Formula & Symmetry & Functional & Result \\
\hline
Al2Pt2Pd & P4/mbm & r²SCAN & abs(CQ) for Al 6.07 MHz; highest pure quadrupole resonance frequency of aluminum 1.82 MHz \\
Al3CuK2F12 & R-3m & r²SCAN & abs(CQ) for Cu 24.8 MHz; highest pure quadrupole resonance frequency of copper 12.4 MHz; Vzz(Al) -2.53 ×10²¹ V/m²; asymmetry parameter of the electric field gradient at Al 0.04; abs(CQ) for Al 8.96 MHz; highest pure quadrupole resonance frequency of aluminum 2.69 MHz \\